NH$_{2}$NH/Ru(0001) precovered with cod at a density of 1.3 nm⁻², 1.59 nm² cell, cod: 1,5-cyclooctadiene by rev-vdW-DF2 => q$_{ads}$ (Bader) -0.32 e, adsorption-induced work function shift Δφ -0.37 eV, highest unscaled harmonic adsorbate frequency ω$_{max}$ 3345 cm^-1
Mo(CH3C(CH2)(CH3)N)((CH3)3CN)(N(CH3)2)2 adsorbed on Mo/Si-terminated tetragonal MoSi2(110) by rev-vdW-DF2 => q$_{ads}$ (Bader) -1.70 e, adsorption-induced work function change at a coverage of one adsorbate per 1.61 nm² -0.82 eV, highest unscaled harmonic adsorbate frequency ω$_{max}$ 3076 cm^-1
Rh(EtCp)(CO)2 adsorbed on Rh(111) precovered with 1.3 (EtCp) per nm², 1.57 nm² cell by rev-vdW-DF2 => q$_{ads}$ (Bader) -0.31 e, adsorption-induced work function shift Δφ -0.13 eV, highest unscaled harmonic adsorbate frequency ω$_{max}$ 3148 cm^-1
NH$_{2}$ adsorbate on fluorinated anatase TiO$_{2}$(001), σ(terminal F) = 4.7 nm⁻², molecular adsorbate, areal density 0.78 nm⁻² by r²SCAN+rVV10 (remark: the real surface's reconstruction is left out) => adsorbate net charge from Bader analysis 0.09 e, adsorbate-induced shift of the vacuum level -0.72 eV, adsorbate magnetic moment, Hirshfeld spin analysis, magnitude 0.89 μB
CoCp(CO)2 adsorbed on bare In0.5Ga0.5As(110), coverage 0.69 per nm², intact by r²SCAN+rVV10 (remark: the alloy is an ordered stand-in) => adsorbate net charge from Bader analysis 0.13 e, adsorbate-induced shift of the vacuum level -0.96 eV
Pt(MeCp)Me3 adsorbed on bare GaN(10-10), molecular adsorbate, areal density 1.01 nm⁻² by r²SCAN+rVV10 (remark: partly dissociated, with a bond stretched by over 18%; at best metastable, as a reacted form is lower in r2SCAN+rVV10) => adsorbate net charge from Bader analysis -0.02 e, adsorbate-induced shift of the vacuum level -0.69 eV
IrF6 adsorbed on Si-terminated IrSi(011) (axes b < a < c) precovered with 7.6 I per nm², 1.57 nm² cell by rev-vdW-DF2 (remark: the layer rearranges into a higher form than its reference, and a lower one may exist) => q$_{ads}$ (Bader) -2.14 e, adsorption-induced work function shift Δφ 0.85 eV, highest unscaled harmonic adsorbate frequency ω$_{max}$ 603 cm^-1
Al(C2H5)Cp adsorbed on Al-terminated NiAl(100) by rev-vdW-DF2 (remark: an adsorbate's ring lies on the surface, and has nearly left its metal) => q$_{ads}$ (Bader) -2.30 e, adsorption-induced work function change at a coverage of one adsorbate per 1.0 nm² 0.15 eV, highest unscaled harmonic adsorbate frequency ω$_{max}$ 2953 cm^-1
CH$_{3}$OH on Ir(111) with 9.7 preadsorbed O atoms per nm², periodic surface cell of 1.03 square nanometres by rev-vdW-DF2 (remark: the layer rearranges into a higher form than its reference, and a lower one may exist; the search may have missed a lower arrangement of the layer) => q$_{ads}$ (Bader) 0.15 e, adsorption-induced work function shift Δφ -0.96 eV, highest unscaled harmonic adsorbate frequency ω$_{max}$ 3484 cm^-1
PF3 adsorbed on Al/Rh-terminated RhAl(110) precovered with 5.9 Al(CH3) per nm², 1.01 nm² cell by rev-vdW-DF2 (remark: the layer rearranges into a higher form than its reference, and a lower one may exist) => q$_{ads}$ (Bader) -0.18 e, adsorption-induced work function shift Δφ 0.09 eV, highest unscaled harmonic adsorbate frequency ω$_{max}$ 775 cm^-1
HCO adsorbed on Mo(110) precovered with 5.3 I per nm², 1.12 nm² cell by rev-vdW-DF2 => q$_{ads}$ (Bader) -1.17 e, adsorption-induced work function shift Δφ -0.02 eV, highest unscaled harmonic adsorbate frequency ω$_{max}$ 2963 cm^-1
Mo(PF$_{3}$)$_{4}$ bound to the (001) face of β-Mo$_{2}$N terminated by both molybdenum and nitrogen by rev-vdW-DF2 (remark: some starts fell apart, so it may be short-lived) => q$_{ads}$ (Bader) -1.01 e, adsorption-induced work function change at a coverage of one adsorbate per 1.62 nm² 1.08 eV, highest unscaled harmonic adsorbate frequency ω$_{max}$ 834 cm^-1
MeOH adsorbed on fluorinated rutile GeO2(110), with 5.6 terminal F and 5.6 bridging F per nm², molecular adsorbate, areal density 0.93 nm⁻² by r²SCAN+rVV10 (remark: the gap nearly closes, so it's sensitive to the cell and method) => adsorbate net charge from Bader analysis 0.04 e, adsorbate-induced shift of the vacuum level -0.30 eV
SiH$_{3}$SiH$_{2}$SiH$_{2}$ on CH$_{3}$CH(CH$_{3}$)O-covered C54 TiSi$_{2}$(111) (Si-terminated, initially 4.4 CH$_{3}$CH(CH$_{3}$)O/nm²), periodic surface cell of 1.36 square nanometres by rev-vdW-DF2 (remark: the surface itself rearranges; the layer rearranges into a higher form than its reference, and a lower one may exist; the layer has a lower arrangement that the search missed; the search may have missed a lower arrangement of the layer) => q$_{ads}$ (Bader) -0.19 e, adsorption-induced work function shift Δφ 0.37 eV, highest unscaled harmonic adsorbate frequency ω$_{max}$ 2152 cm^-1
CH$_{3}$C(C)NC adsorbed on (110)-oriented, Al/Co-terminated CoAl after prior adsorption of 3.3 AlCl per nm², periodic surface cell of 0.91 square nanometres by rev-vdW-DF2 => q$_{ads}$ (Bader) -1.61 e, adsorption-induced work function shift Δφ -0.33 eV, highest unscaled harmonic adsorbate frequency ω$_{max}$ 3034 cm^-1
Co(EtCp)2 adsorbed on Si-terminated CoSi2(111) precovered with 4.0 CH3 per nm², periodic surface cell of 1.49 square nanometres by rev-vdW-DF2 (remark: includes a transfer of charge that depends on the cell, and is probably overstated) => q$_{ads}$ (Bader) 0.42 e, adsorption-induced work function shift Δφ -1.31 eV, highest unscaled harmonic adsorbate frequency ω$_{max}$ 3151 cm^-1